Calculated properties

Calculations on RhNaGe3 [I4mm, No. 107] with GGA-PBE yield a density of states within about 0.2 eV of the Fermi level of 0.436 states/eV per atom.
With GGA-PBEsol, we obtain for Hg2Th [P6_3/mmc, No. 194] (under biaxial strain of -1.2% in the (10-10) plane) a density of states within about 0.2 eV of the Fermi level of 0.607 states/eV per atom, an energy relative to the unstrained cell of 2.890 meV/atom and a mean in-plane stress, positive in tension of -1.338 GPa.
Calculations on LaGa2 [P6/mmm] with revPBE yield a density of states within about 0.2 eV of the Fermi level of 0.528 states/eV per atom and a mean Fermi velocity of 4.860 10⁵ m/s.
Calculations on TiSe2 [P42/nmc] (at 8 GPa) with LDA (remark: doubtful) yield a density of states within about 0.2 eV of the Fermi level of 0.322 states/eV per atom.